r2SCAN meta-GGA predicts that La3Mg3Ru2 (space group C2/m) has a zz component of the Ru electric-field-gradient tensor in its principal axis system of 14.3 ×10²¹ V/m², an asymmetry parameter of the electric field gradient at Ru of 0.95, a magnitude of C$_{Q}$(Ru) of 159 MHz and a highest-frequency Ru NQR line of 42.3 MHz.
r2SCAN+U+rVV10 gives trigonal Cl$_{6}$KMnRb (space group No. 149) a zz component of the Rb electric-field-gradient tensor in its principal axis system of -0.20 ×10²¹ V/m², an asymmetry parameter of the electric field gradient at Rb of 0.00, a magnitude of C$_{Q}$(Rb) of 0.658 MHz, a highest-frequency Rb NQR line of 0.329 MHz, a zz component of the K electric-field-gradient tensor in its principal axis system of 1.93 ×10²¹ V/m² and an asymmetry parameter of the electric field gradient at K of 0.00.
r2SCAN meta-GGA gives monoclinic P$_{2}$Pd$_{7}$Sn$_{2}$Sr (space group No. 12) a zz component of the Sr electric-field-gradient tensor in its principal axis system of 5.71 ×10²¹ V/m², an asymmetry parameter of the electric field gradient at Sr of 0.80, a magnitude of C$_{Q}$(Sr) of 42.1 MHz, a highest-frequency Sr NQR line of 6.64 MHz, a zz component of the Sn electric-field-gradient tensor in its principal axis system of -15.2 ×10²¹ V/m² and an asymmetry parameter of the electric field gradient at Sn of 0.02.
r2SCAN meta-GGA gives monoclinic Cu$_{3}$RhSr$_{3}$ (space group No. 12) a zz component of the Rh electric-field-gradient tensor in its principal axis system of 2.34 ×10²¹ V/m² and an asymmetry parameter of the electric field gradient at Rh of 0.93.
r2SCAN meta-GGA predicts that LaRhPdGa2 (space group P4/nmm) has a zz component of the La electric-field-gradient tensor in its principal axis system of -0.70 ×10²¹ V/m², an asymmetry parameter of the electric field gradient at La of 0.00, a magnitude of C$_{Q}$(La) of 3.50 MHz, a highest-frequency La NQR line of 0.749 MHz, a zz component of the Rh electric-field-gradient tensor in its principal axis system of 7.28 ×10²¹ V/m² and an asymmetry parameter of the electric field gradient at Rh of 0.00.
r2SCAN meta-GGA predicts that YbAsO4 (space group I41/amd) has a zz component of the As electric-field-gradient tensor in its principal axis system of -3.64 ×10²¹ V/m², an asymmetry parameter of the electric field gradient at As of 0.13, a magnitude of C$_{Q}$(As) of 27.4 MHz, a highest-frequency As NQR line of 13.7 MHz, a zz component of the O electric-field-gradient tensor in its principal axis system of 12.8 ×10²¹ V/m² and an asymmetry parameter of the electric field gradient at O of 0.12.
r2SCAN+rVV10 gives monoclinic AsInSe$_{3}$ (space group No. 12) a zz component of the In electric-field-gradient tensor in its principal axis system of 6.49 ×10²¹ V/m², an asymmetry parameter of the electric field gradient at In of 0.14, a magnitude of C$_{Q}$(In) of 121 MHz, a highest-frequency In NQR line of 20.2 MHz, a zz component of the As electric-field-gradient tensor in its principal axis system of -14.1 ×10²¹ V/m² and an asymmetry parameter of the electric field gradient at As of 0.02.
r2SCAN meta-GGA predicts that rhombohedral Ca$_{12}$FKO$_{26}$S$_{2}$Si$_{4}$ (space group No. 166) has a zz component of the K electric-field-gradient tensor in its principal axis system of 1.60 ×10²¹ V/m², an asymmetry parameter of the electric field gradient at K of 0.00, a magnitude of C$_{Q}$(K) of 2.33 MHz, a highest-frequency K NQR line of 1.16 MHz, a zz component of the S electric-field-gradient tensor in its principal axis system of 0.98 ×10²¹ V/m² and an asymmetry parameter of the electric field gradient at S of 0.00.
r2SCAN meta-GGA predicts that tetragonal CuRhTi$_{2}$ (space group No. 123) has a zz component of the Cu electric-field-gradient tensor in its principal axis system of 3.53 ×10²¹ V/m², an asymmetry parameter of the electric field gradient at Cu of 0.00, a magnitude of C$_{Q}$(Cu) of 18.8 MHz and a highest-frequency Cu NQR line of 9.40 MHz.
r2SCAN+U+rVV10 gives KTl3Co2Cl8 (space group P-3m1) a zz component of the K electric-field-gradient tensor in its principal axis system of -2.04 ×10²¹ V/m², an asymmetry parameter of the electric field gradient at K of 0.00, a magnitude of C$_{Q}$(K) of 2.98 MHz, a highest-frequency K NQR line of 1.49 MHz, a zz component of the Co electric-field-gradient tensor in its principal axis system of 1.37 ×10²¹ V/m² and an asymmetry parameter of the electric field gradient at Co of 0.00.
r2SCAN meta-GGA gives tetragonal CuLaMgSn$_{2}$ (space group No. 119) a zz component of the Sn electric-field-gradient tensor in its principal axis system of 15.1 ×10²¹ V/m² and an asymmetry parameter of the electric field gradient at Sn of 0.59.
r2SCAN+rVV10 gives Sr5As2P6 (space group C2/m) a zz component of the As electric-field-gradient tensor in its principal axis system of 30.4 ×10²¹ V/m², an asymmetry parameter of the electric field gradient at As of 0.03, a magnitude of C$_{Q}$(As) of 229 MHz and a highest-frequency As NQR line of 114 MHz.
r2SCAN+rVV10 predicts that Na2SnBr6 (space group P-31m) has a zz component of the Br electric-field-gradient tensor in its principal axis system of 37.3 ×10²¹ V/m², an asymmetry parameter of the electric field gradient at Br of 0.05, a magnitude of C$_{Q}$(Br) of 279 MHz and a highest-frequency Br NQR line of 139 MHz.
r2SCAN meta-GGA gives tetragonal Au$_{3}$Ba$_{2}$GeIn$_{4}$ (space group No. 115) a zz component of the Ba electric-field-gradient tensor in its principal axis system of -3.30 ×10²¹ V/m², an asymmetry parameter of the electric field gradient at Ba of 0.84, a magnitude of C$_{Q}$(Ba) of 18.8 MHz, a highest-frequency Ba NQR line of 10.5 MHz, a zz component of the Ge electric-field-gradient tensor in its principal axis system of -10.5 ×10²¹ V/m² and an asymmetry parameter of the electric field gradient at Ge of 0.00.
r2SCAN meta-GGA gives trigonal Pd$_{2}$SbTe$_{3}$ (space group No. 164) a zz component of the Sb electric-field-gradient tensor in its principal axis system of 13.6 ×10²¹ V/m², an asymmetry parameter of the electric field gradient at Sb of 0.00, a magnitude of C$_{Q}$(Sb) of 179 MHz, a highest-frequency Sb NQR line of 53.6 MHz, a zz component of the Te electric-field-gradient tensor in its principal axis system of 7.81 ×10²¹ V/m² and an asymmetry parameter of the electric field gradient at Te of 0.23.
r2SCAN meta-GGA gives TlC3ON3 (space group C2/c) a zz component of the Tl electric-field-gradient tensor in its principal axis system of 4.73 ×10²¹ V/m², an asymmetry parameter of the electric field gradient at Tl of 0.58, a zz component of the O electric-field-gradient tensor in its principal axis system of -20.7 ×10²¹ V/m², an asymmetry parameter of the electric field gradient at O of 0.69, a magnitude of C$_{Q}$(O) of 12.8 MHz and a highest-frequency O NQR line of 3.57 MHz.
r2SCAN meta-GGA predicts that trigonal BaO$_{6}$RuSn (space group No. 163) has a zz component of the Ru electric-field-gradient tensor in its principal axis system of -13.3 ×10²¹ V/m², an asymmetry parameter of the electric field gradient at Ru of 0.09, a magnitude of C$_{Q}$(Ru) of 148 MHz, a highest-frequency Ru NQR line of 44.4 MHz, a zz component of the O electric-field-gradient tensor in its principal axis system of 7.32 ×10²¹ V/m² and an asymmetry parameter of the electric field gradient at O of 0.44.
r2SCAN meta-GGA predicts that Ti2AuAl3 (space group R-3m) has a zz component of the Ti electric-field-gradient tensor in its principal axis system of -1.46 ×10²¹ V/m², an asymmetry parameter of the electric field gradient at Ti of 0.00, a magnitude of C$_{Q}$(Ti) of 8.72 MHz, a highest-frequency Ti NQR line of 1.87 MHz, a zz component of the Al electric-field-gradient tensor in its principal axis system of 0.35 ×10²¹ V/m² and an asymmetry parameter of the electric field gradient at Al of 0.71.
r2SCAN meta-GGA predicts that Y5Ni2Cu (space group I4/mcm) has a zz component of the Ni electric-field-gradient tensor in its principal axis system of -4.49 ×10²¹ V/m², an asymmetry parameter of the electric field gradient at Ni of 0.19, a magnitude of C$_{Q}$(Ni) of 17.6 MHz, a highest-frequency Ni NQR line of 8.85 MHz, a zz component of the Cu electric-field-gradient tensor in its principal axis system of 0.21 ×10²¹ V/m² and an asymmetry parameter of the electric field gradient at Cu of 0.00.
r2SCAN meta-GGA gives orthorhombic As$_{4}$SeY$_{5}$ (space group No. 71) a zz component of the Se electric-field-gradient tensor in its principal axis system of -2.00 ×10²¹ V/m² and an asymmetry parameter of the electric field gradient at Se of 0.58.
r2SCAN+U predicts that Cu4OF5 (space group P2/c) has a zz component of the O electric-field-gradient tensor in its principal axis system of -2.31 ×10²¹ V/m², an asymmetry parameter of the electric field gradient at O of 0.17, a magnitude of C$_{Q}$(O) of 1.43 MHz and a highest-frequency O NQR line of 0.427 MHz.
r2SCAN meta-GGA gives trigonal As$_{2}$K$_{3}$O$_{8}$Y (space group No. 164) a zz component of the Y electric-field-gradient tensor in its principal axis system of 0.32 ×10²¹ V/m², an asymmetry parameter of the electric field gradient at Y of 0.00, a zz component of the As electric-field-gradient tensor in its principal axis system of -9.08 ×10²¹ V/m², an asymmetry parameter of the electric field gradient at As of 0.00, a magnitude of C$_{Q}$(As) of 68.3 MHz and a highest-frequency As NQR line of 34.2 MHz.
r2SCAN meta-GGA gives orthorhombic GeSc$_{4}$Se$_{3}$ (space group No. 65) a zz component of the Ge electric-field-gradient tensor in its principal axis system of -0.48 ×10²¹ V/m², an asymmetry parameter of the electric field gradient at Ge of 0.11, a magnitude of C$_{Q}$(Ge) of 2.27 MHz and a highest-frequency Ge NQR line of 0.378 MHz.
r2SCAN+rVV10 predicts that monoclinic C$_{12}$H$_{14}$AgF$_{6}$N$_{6}$Sb (space group No. 15) has a zz component of the Ag electric-field-gradient tensor in its principal axis system of -25.1 ×10²¹ V/m², an asymmetry parameter of the electric field gradient at Ag of 0.18, a zz component of the Sb electric-field-gradient tensor in its principal axis system of 2.25 ×10²¹ V/m², an asymmetry parameter of the electric field gradient at Sb of 0.53, a magnitude of C$_{Q}$(Sb) of 29.5 MHz and a highest-frequency Sb NQR line of 8.43 MHz.